Simulation summary

1. palladium sulfide (Pd3S) (Cmcm, #63), substitutional Sb impurity at the Pd site (9-fold site), 1 in 24: r²SCAN N(E) within ~0.4 eV of E_F 0.516 states/eV per atom
2. LaGeI (P-3m1, #164), nanosheet, 2 layers: r²SCAN+D3(BJ) (remark: doubtful) cleavage energy E_cl 0.19 J m-2
3. titanium ruthenium phosphide (TiRu3P2) (Pmc21, #26), neutral vacant Ru site (site 2 of 3), 24-atom cell, from the pure elements: r²SCAN formation enthalpy 2.04 eV
4. intermetallic TaRhZn2 (P4mm, #99), neutral Zn-on-Rh antisite defect, 32-atom cell, from the pure elements: HSE06 (remark: doubtful: it includes the strain energy of another functional's geometry) formation enthalpy 2.08 eV
5. intermetallic VMo (Fd-3m, #227), (110) surface plane, 4.3 Å film: GGA-PBEsol γ_surf 3.05 J m-2
6. Zr4BN2 (Cmcm, #63), substitutional C impurity at the N site, 1 in 12: HSE06 energy of substitution 1.84 eV
7. intermetallic La3Zn2 (I4/mmm, #139), (110) surface plane, 7.9 Å film: HSE06 E_vac − E_F 2.99 eV
8. Mn2Fe4MgZnN2 (I4/mmm): PBEsol+DMFT largest screened d-shell local moment in the paramagnetic phase 3.039 μB, max. d-shell μ_inst 3.305 μB
9. lead cadmium telluride (Pb2CdTe3) (Immm, #71), (001) surface plane, 6.6 Å film: SCAN+rVV10 (remark: doubtful: it includes the strain energy of another functional's geometry) γ_surf 0.60 J m-2
10. TlGaF6 (R-3), neutral Tl vacancy, 32-atom cell, from the pure elements: LDA (remark: doubtful: it includes the strain energy of another functional's geometry) formation enthalpy 11.51 eV
11. titanium hafnium niobium carbide (TiHf2NbC4) (R3m, #160), (11-20) surface plane, 8.0 Å film: HSE06 N(E) within ~0.2 eV of E_F 0.201 states/eV per atom
12. intermetallic NbMnPd14 (P4/mmm, #123), substitutional Ag impurity at the Pd site (site 1 of 5), 1 in 28: r²SCAN (remark: doubtful: it includes the strain energy of another functional's geometry) energy of substitution 0.00 eV